compound & space group & system & theory & remark & A_iso(²⁹Si) [MHz] & anisotropic part b of the silicon-29 hyperfine interaction (where A∥ = a + 2b) [MHz] \\
\hline
diamond cubic Si & - & substitutional germanium dopant complexed with a substitutional zinc dopant, charge 0, spin 1, about Cs symmetry, nucleus: Si with 4 Si at 2.36 to 2.37 Å, 6.68 Å from the atom with the most spin, mean of 2 alike & r2SCAN on HSE06 geometries & the ground state is unsure; the isotropic part lacks core polarization & -6.94 & -2.17 \\
4H-SiC & P63mc & tungsten atom occupying a silicon lattice site, 4H polytype, charge -1, spin 3/2, on the hexagonal site of Si, about C3v symmetry, nucleus: Si with 4 C at 1.85 to 1.90 Å, 3.13 Å from the atom with the most spin, mean of 3 alike & PBEsol on HSE06 geometries & a mean over unlike nuclei or directions; the isotropic part lacks core polarization & -7.70 & -0.70 \\